Calculated properties

Task: estimate the PBE0-D3(BJ)/SMD//B3LYP-D4 with no outer waters result for the aqueous conversion of [Co(C2H7NO)(OH)(H2O)3]⁺ (octahedral, quartet, ligand bound by 1 alcohol OH and 1 amine N, protonated at coordinated alcohol O) to [Co(C2H7NO)(OH)(H2O)4]⁺ (octahedral, quartet, ligand bound by 1 amine N, protonated at alcohol O) (balanced by liquid water; ligand, in any protonation state: ethanolamine) (remark: not checked against measurements).
Answer: change in standard Gibbs free energy at 25 °C 4.9 kJ/mol

Q: What does transition-state theory on rev-vdW-DF2//r2SCAN+rVV10 give for tris(dimethylamino)silane adsorbed on a full inhibitor layer of aniline (bound by aniline → C6H6N* + ½ H2; 2.0 per nm²) on clean W(110) surface (10 Pa gas pressure, 1.48 nm² cell) (remark: not checked against measurements; its electronic state is in doubt; with estimated vibrations)?
A: The log10(θ) at adsorption-desorption equilibrium for the intact molecule, 250 °C, reactions ignored is -7.0.

Task: estimate the r2SCAN+rVV10 result for the reaction [C6H6N]* + TiCl4 → Cl* + [C6H6N]TiCl3 at a full inhibitor layer of aniline (bound by aniline + OH* → C6H6N* + H2O; 2.7 per nm²), less one molecule per cell, on amorphous TiO2 with 4.1 OH per nm² (1.46 nm² cell) (remark: not checked against measurements; in the adsorbed product the ligand only bridges to the surface; one patch of a glass that a learned potential made).
Answer: final-state energy with products adsorbed, relative to reactants at infinite separation -1.05 eV

Task: estimate the r2SCAN-D4 on a saddle from the learned potential OrbMol-v2 result for the gas-phase insertion WO2Cl2 + SiF2 → WO2(SiClF2)Cl (remark: not checked against measurements; DFT didn't confirm this saddle).
Answer: E_el(TS) − ΣE_el(isolated reactants) for the singlet path -19.0 kJ/mol

Q: What does r2SCAN ΔSCF on HSE06 geometries give for a Zn atom (bonded to 5 O at 1.96 to 2.28 Å; 0.3 Å into the amorphous InGaZnO4 from the interface) in a stack of amorphous InGaZnO4 capped with amorphous SiO2 (remark: atoms' shifts narrowly missed their lab check; one small model of the interface)?
A: The Zn 2p chemical shift from the average binding energy in the bulk-like region of the amorphous InGaZnO4 is -0.02 eV.

Q: What does LAK on r2SCAN geometries give for an O atom (bonded to 1 In and 2 Ga; 2.85 Å from the defect) at interstitial H (charge -1; as a hydroxyl; nearest metals Ga at 2.3 Å, In at 2.5 Å, Ga at 2.6 Å, In at 2.8 Å and Ga at 2.9 Å) in amorphous InGaZnO_x (In/Ga/Zn molar ratio 1/2/1) (remark: such values missed their lab check; a learned potential made the glass; it may ionize in a larger cell; metals trap two of the electrons, and in HSE06 such forms are almost never as stable as charge +1; includes a lasting rearrangement of the glass)?
A: The ¹⁷O quadrupole coupling constant (C_Q) is 4.98 MHz.

Q: What does ωB97M-V/C-PCM//B3LYP-D4 give for the aqueous-phase reaction of OH⁻ with SiH2(OH)-SiH(SiH3)2 (Si cluster model) that breaks the Si-Si bond (3 additional explicit water molecules, 1 M etchant, direct pathway without adduct formation) (remark: this method missed its lab check)?
A: The Gibbs free energy of association of the separated reactants into the reactant complex at 25 °C is -15.8 kJ/mol, the relative Gibbs free energy of transition state 1 at 25 °C (Si–O bond making, Si–Si bond breaking and H transfer, separated reactants = 0) is 52.5 kJ/mol, the Gibbs free energy of the intermediate (bond cleaved, new group on the central atom) relative to the separated reactants at 25 °C is -42.9 kJ/mol, the ΔG(separated reactants → TS2) at 25 °C (H transfer) is -25.8 kJ/mol and the ΔG(separated reactants → product complex) at 25 °C is -97.5 kJ/mol.

Task: estimate the HSE06-D3(BJ)//r2SCAN+rVV10 result for the etch step (*O)SiF3 + FNO(g) → *ONO + SiF4(g) (FNO breaking the last Si-O back bond; once the site has reacted with 1 HF) on a-SiO2 with a surface fluorine concentration of 4.1 at./nm² (Si site with initial Si-F bond lengths of 1.56, 1.57 and 1.57 Å and Si-O of 1.61 Å, cleavage of the 1.61 Å bond, 1.45 nm² surface cell) (remark: one edge is a state of the slab's back; one patch of a glass that a learned potential made; one site of one small amorphous model; the surface is metastable, as it has a lower form).
Answer: theoretical gap between the highest occupied and lowest unoccupied levels of the thin slab before reaction, including surface states 7.62 eV, slab valence band maximum (VBM) including surface states, relative to vacuum, before reaction -9.85 eV, E_LUMO − E_vac of the slab before reaction -2.23 eV, theoretical band gap E_g of the thin slab after reaction (surface states included, any gas-phase product removed) 5.06 eV, vacuum-aligned highest occupied level of the product slab, free of gaseous products -8.91 eV and E_LUMO − E_vac of the slab (after the step, any gaseous product desorbed) -3.86 eV

Q: What does LAK on r2SCAN geometries give for an O atom (bonded to 2 In, 1 Ga and 1 Zn; 3.40 Å from the defect) at interstitial H (charge -1; as a hydroxyl; nearest metals Ga at 2.4 Å, Zn at 2.7 Å, Ga at 2.8 Å, Zn at 2.8 Å and Zn at 3.0 Å) in amorphous InGaZnO_x (In/Ga/Zn molar ratio 3/1/1) (remark: such values missed their lab check; a learned potential made the glass; it may ionize in a larger cell; metals trap two of the electrons, and in HSE06 such forms are almost never as stable as charge +1; includes a lasting rearrangement of the glass)?
A: The ¹⁷O quadrupole coupling constant (C_Q) is 3.06 MHz.

Task: estimate the PBEsol + Landauer transport result for the (212) twin GB in NiSi (MnP prototype) (remark: the same calculation in r2SCAN missed its lab check on pure metals' clean boundaries).
Answer: RA 1.60 fΩ m², mean electron reflection probability 50.2 % and G/A (Landauer) 0.3138 ×10¹⁵ S/m²

Task: estimate the r²SCAN result for V(Ru)-mediated Ta(Ru) diffusion in hcp Ru (path: the lowest for long-range travel) (remark: a rival form or path lies close; the same calculation in PBEsol missed its lab check).
Answer: volume of migration, defined as +∂E_m/∂p 3.0 Å^3, ∂E_m/∂ε_biax in the (001) plane, tensile strain positive -81 meV/%, lowest (signed) strain coefficient of the migration energy among orientations, under uniaxial tension along [100] -66 meV/% and upper limit over orientations of the slope of hopping barrier versus tensile strain, uniaxial loading along [100] 25 meV/%

Task: estimate the RPBE ΔSCF on r2SCAN+rVV10 geometries result for an O atom (in C4O4W; bonded to C, and to 3 Mo of the surface) of the adsorbed product of the step W(CO)5* → W(CO)4* + CO* (earlier: W(CO)6 dissociates at its bond to CO) on bare Mo(110) (coverage 0.89 per nm²) (remark: its lab check passed, but had no case like this; the product may have lower forms).
Answer: O 1s BE (vs. E_F, one-point calibration to experiment) 531.83 eV

Q: What does r2SCAN on r2SCAN+rVV10 geometries give for a substrate-free HfO2 film with a thickness of 3 cation layers, cut parallel to the (111) plane of the polar Pca21 crystal (polar axis [001], adsorbed species: OH⁻ (positive face) and H⁺ (negative face), 1 each per 45 Å²) (remark: not checked against measurements; sensitive to the arrangement of H)?
A: The vacuum-level shift on going from the negatively to the positively polarised face is 0.39 eV.

Q: What does rev-vdW-DF2 give for an adlayer of atomic C on Si/Ti-terminated Ti5Si3(0001) (1.44 nm² cell) (remark: not checked against measurements; the surface itself rearranges; lies above a mixture of thinner and denser layers in rev-vdW-DF2; the program warned about an electronic state)?
A: The mean formation energy per adsorbate at 12.5 per nm², against CH4(g) and H2(g) is 1.27 eV.

Q: What does harmonic transition-state theory on r2SCAN+rVV10//rev-vdW-DF2 give for B2* → 2 B* on Ir(211) (remark: the same calculation in rev-vdW-DF2 missed its lab check on barriers; the saddle has no imaginary mode on a rigid slab; the barrier may be too low, as DFT didn't follow the whole path)?
A: The log10 of the forward rate constant in s⁻¹ at 200 °C is 10.2, the log10 of the forward rate constant in s⁻¹ at 300 °C is 10.7, the log10 of the forward rate constant in s⁻¹ at 400 °C is 11.0 and the log10(k_rev/s⁻¹) at 300 °C, per site at unit coverages is -1.6.

Task: estimate the r2SCAN-D4/SMD//B3LYP-D4 result for the aqueous cleavage of the Si-O bond of SiF3-OB(OH)3⁻ (a cluster model of borosilicate glass) by HF2⁻ (3 further explicit waters, etchant at 1 mol/L, associative path) (remark: this method missed its lab check; continuum solvation is poor at so high a charge).
Answer: Gibbs free energy of association of the separated reactants into the reactant complex at 25 °C 17.0 kJ/mol, first transition-state free energy referenced to the reactants at infinite separation (silicon–fluorine bond formation, 25 °C) 22.6 kJ/mol, Gibbs free energy of the first intermediate (adduct) relative to the separated reactants at 25 °C -16.2 kJ/mol, Gibbs free energy ΔG at 25 °C of the second transition state, in which the Si–O bond forms and hydrogen is transferred, referenced to infinitely separated reactants 11.3 kJ/mol, ΔG of the second intermediate vs. separated reactants (adduct, 25 °C) -12.4 kJ/mol and free energy of the third activated complex (H transfer) relative to the sum of the individual reactant free energies at 25 °C -16.8 kJ/mol